gamma-zirconium monohydride(101), thickness t = 8.1 Å by r2SCAN => surface formation energy 1.64 J/m^2
In₂LaY₃, thin (110)-oriented layer, ~9 Å slab cut parallel to {10-10} of the hexagonal parent structure, with Pb occupying the outermost In sites by HSEsol => WF 3.51 eV
IrNi₃Rh₃W (P-4m2) by HSE06 => magnetic moment per atom 0.60 Bohr magnetons per atom
Pt2GaSi (P21/m), (001) surface, 6.2 Å film by PBEsol => density of states N(E) averaged over approximately E_F ± 0.2 eV 0.389 states/eV per atom
Al₅GaN₅P (Cm), O replacing N (ON) (site 2 of 5), site fraction 1/15 by r2SCAN => unit-cell parameter a 11.91 Å, lattice parameter b 3.246 Å, lattice constant c 7.756 Å, mean distance between the dopant and its 4 nearest neighbours 1.999 Å, ΔV_atom/V_atom 0.802 %
Cu₄Ge₂Mn₃ (P-62m), Si replacing Ge (SiGe), site fraction 1/6 by PBEsol => unit-cell parameter a 6.881 Å, lattice constant c 2.702 Å, mean distance between the dopant and its 11 nearest neighbours 2.528 Å, ΔV_atom/V_atom -1.012 %
KLi7O4 (P-43m) by LAK (remark: doubtful: it includes the strain energy of another functional's geometry) => enthalpy of mixing ΔH_mix from the Fm-3m end members Li₂O and K₂O 240.0 meV atom⁻¹
PbSn2Te3 (Immm), (100) surface, 11.2 Å film by HSEsol+SOC (remark: doubtful) => WF 4.51 eV
C₃GeSi₄ (Pm) by PBEsol => heat of formation 0.08 eV/atom
ordered Zr₀.₅Ti₁.₅Ru (P4/mmm), W replacing Ti (WTi) (13-fold site), site fraction 1/12 by optB88-vdW => density of states N(E) averaged over approximately E_F ± 0.4 eV 0.767 states/eV per atom
CaGa₂PdPt(100) (P4/nmm), thickness t = 6.1 Å by LDA (remark: doubtful) => density of states N(E) averaged over approximately E_F ± 0.2 eV 0.395 states/eV per atom
AuCsO (I4/mmm) by MACE-MPA-0 (machine-learned potential) => bulk modulus K 23 GPa
CdPb₆S₈Sn (P2/m), neutral S vacancy defect (VS) (next to 2 Cd and 4 Pb), periodic cell with 32 atoms by HSE06 => calculated largest E_g near the Fermi energy 0.478 eV, calculated ε(lowest unoccupied) − ε(highest occupied) 0.478 eV
Br₂CaClNa (Cmcm), Se replacing Br (SeBr), site fraction 1/12 by PBEsol => M_tot per cell 1 μ_B, maximum atom-resolved spin moment 0.607 μ_B
Ca₆SeTe₅ (C2/m) by PBEsol => volume per atom 30.2 Å^3/atom
CdSe₂TeZn₂(11-20) (P3m1), thickness t = 6.3 Å by PBEsol => surface formation energy 0.35 J/m^2
Ta2RuNiSi2 (R3m) by HSE06 => calculated largest E_g near the Fermi energy 1.269 eV, calculated ε(lowest unoccupied) − ε(highest occupied) 1.269 eV
InAl2NP2 (I-4m2), (100) surface, 3.7 Å film by TASK => ionization energy 4.79 eV
InNb₃(110) (P4/mmm), thickness t = 12.0 Å by r2SCAN+SOC => surface formation energy 1.91 J/m^2
Mo₂S₃Se₅V₂ (Pm), Bi replacing vanadium (Bi(V)) (site 2 of 2), site fraction 1/4 by r2SCAN+D3(BJ)-ATM (remark: doubtful) => M_tot per cell 2.35 μ_B
Au₉Mg₂ (C2/m) by SevenNet-0 (machine-learned potential) => bulk modulus K 117 GPa
CuInMn₂Se₄ (I-42m), neutral Mn antisite on the Se site (MnSe), periodic cell with 32 atoms by r2SCAN (remark: doubtful: the moment doesn't fit the electron count, so bands are partly filled on this k-mesh) => M_tot per cell 4.828 μ_B, maximum atom-resolved spin moment 4.285 μ_B
Cu₂S₂SeSi(010) (Imm2), thickness t = 5.5 Å by PBEsol => surface formation energy 0.39 J/m^2
Ca₂Mn₃O₈ (C2/m) by PBEsol (remark: not the ground state) => magnetic moment per atom 0.69 Bohr magnetons per atom